intermetallic Sc₃Zr(11-20) slab (space group P-6m2), 8.1 Å slab by HSE06 → work function φ 3.24 eV
chromium manganese iridium silicide (CrMnIrSi) (space group F-43m), (110) facet, 4.1 Å slab by vdW-DF-cx → magnetic moment per atom 1.93 Bohr magnetons per atom
intermetallic TiRu₂Ni₃Al₄ (space group P4mm) by SevenNet-l3i5 (machine-learned potential) → volume 13.0 A^3/atom
BaAl4O7 (space group C2/c), Zn substituting for Al (site 2 of 2), 1 in 8 by PBEsol → ΔE_sub 6.21 eV
Mn2AlB2 MAB phase (space group Cmmm), W substituting for Mn, 1 in 10 by HSE06 → near-Fermi-level density of states (DOS, window half-width ≈ 0.4 eV) 0.294 states/eV per atom, spin polarisation near the Fermi level -48.10 %, total spin moment m_s of the cell 24.08 μB, maximum site-projected spin moment 2.874 μB
intermetallic PdAuIn₂(10-10) slab (space group P-3m1), 7.3 Å slab by HSE06 → near-Fermi-level density of states (DOS, window half-width ≈ 0.2 eV) 0.392 states/eV per atom
ordered Y₆Si₀.₅Ge₀.₅Te₃Se₂ (space group C2/m) by HSE06 → computed energy band gap 0.00 eV
intermetallic LaScZn₂(110) slab (space group P4/mmm), 7.3 Å slab by r2SCAN → nearest-neighbor distance averaged over all atoms 2.907 angstrom, separation of the film's two opposite outermost atomic planes 5.218 angstrom, minimum distance between any two atoms 2.788 angstrom
intermetallic Ni₂InZn (space group I4/mmm) by r2SCAN → volume 13.4 A^3/atom
zirconium iridium arsenide (ZrIrAs) (space group P31m), germanium substituting for arsenic (Ge_As) (next to 3 Ir and 6 Zr), 1 out of 9 by r2SCAN → ΔE_sub -0.07 eV
TlHCl₂ (space group P2₁/m), lead substituting for thallium (Pb_Tl), 1 out of 8 by rVV10 (remark: doubtful) → ΔE_sub 1.33 eV
niobium sulfide (Nb₃S₄) (space group P6₃/m) by r2SCAN+SOC → near-Fermi-level density of states (DOS, window half-width ≈ 0.4 eV) 0.417 states/eV per atom
intermetallic IrRhCoNi (space group R3m) by PBEsol → magnetic moment per atom 0.60 Bohr magnetons per atom
ordered Mg₂.₅Zn₀.₅N₂ (space group Pmmn), phosphorus substituting for nitrogen (P_N) (6-fold site), 1 out of 16 by DD-r2SCANH → computed maximum bandgap in the neighbourhood of the Fermi energy 2.396 eV, computed HOMO-LUMO energy gap ΔE_HL 2.396 eV
ScSeS(001) slab (space group C2/m), 15.1 Å slab by HSEsol → computed energy band gap 1.52 eV
La₂Hf₂O₅Se₂(101) slab (space group I4/mmm), 4.0 Å slab by HISS+SOC → computed direct gap E_g,dir 3.623 eV
Y8RuCu2, (110) film, about 10 Å thick (on the ordered crystal's own axes), with Gd for the outermost Y by HSE06 → near-Fermi-level density of states (DOS, window half-width ≈ 0.2 eV) 0.620 states/eV per atom, spin polarisation near the Fermi level 0.51 %, maximum site-projected spin moment 7.202 μB
ordered Ba₀.₅Sr₀.₂₅Ca₀.₂₅S (space group Cmmm) by PET-OMat-S (machine-learned potential) → aggregate shear-wave velocity V_S 2.769 km s⁻¹, Debye temperature derived from elastic moduli 294.3 K
calcium silver tin sulfide (CaAg₂SnS₄) (space group I-42m), (100) facet, 9.2 Å slab by HSE06 → computed energy band gap 2.40 eV
CuSnO3 (space group Pmma) by rev-vdW-DF2 → formation energy per atom -1.17 eV atom⁻¹
Hf3TaNi2 (space group Fmm2) by r2SCAN → near-Fermi-level density of states (DOS, window half-width ≈ 0.2 eV) 0.816 states/eV per atom
Ir (space group R-3m), (0001) surface, 13.3 Å film by HSE06 (remark: doubtful: it includes the strain energy of another functional's geometry) → surface energy 2.38 J/m2
β-MoB2 (space group R-3m), Pt substituting for Mo, 1 in 8 by r2SCAN → a 3.011 angstrom, c-axis length 21.14 angstrom, mean dopant-site bond length (CN = 10) 2.445 angstrom, relative change in volume per atom 1.085 %
intermetallic Cr₂Fe₅ (space group I4/mmm) by r2SCAN → near-Fermi-level density of states (DOS, window half-width ≈ 0.4 eV) 0.742 states/eV per atom, spin polarisation near the Fermi level 6.60 %, maximum site-projected spin moment 2.744 μB
intermetallic Cu₃Sn (space group P6₃/mmc) by r2SCAN → a 5.506 angstrom, c-axis length 4.277 angstrom
zirconium cobalt silicide (ZrCoSi) (space group Pnma), (100) facet, 16.0 Å slab by r2SCAN → surface energy 2.42 J/m2
Al₆NP₄As (space group Pm), silicon substituting for phosphorus (Si_P) (site 4 of 4), 1 out of 8 by HSE06 → computed HOMO-LUMO energy gap ΔE_HL 0.000 eV
NaRhF6 (space group Fm-3m), (001) surface, 12.5 Å film by r2SCAN+rVV10 (remark: doubtful: the run may have ended in a false, metastable or unconverged electronic or spin state) → near-Fermi-level density of states (DOS, window half-width ≈ 0.2 eV) 0.439 states/eV per atom, spin polarisation near the Fermi level -100 %
intermetallic Co₂Pd₂Ni₅(100) slab (space group C2/m), 10.2 Å slab by HSE06 (remark: doubtful: it includes the strain energy of another functional's geometry) → surface energy 1.64 J/m2
CsPSSe₂(110) slab (space group Immm), 22.7 Å slab by SCAN+rVV10 (remark: doubtful: it includes the strain energy of another functional's geometry) → surface energy 0.13 J/m2
Ca₂Cu₄Si₃P (space group P4mm), neutral copper monovacancy (V_Cu) (next to 2 P and 2 Si), 30-atom host supercell, chemical potentials taken from the elemental phases by PET-MAD-S 1.6 (machine-learned potential) → formation energy E_f 0.88 eV
ordered Mg₀.₂₅Cd₀.₇₅S₀.₂₅Se₀.₇₅(010) slab (space group Cm), 4.2 Å slab by PBEsol+D3(BJ) → E_vac − E_VBM 6.12 eV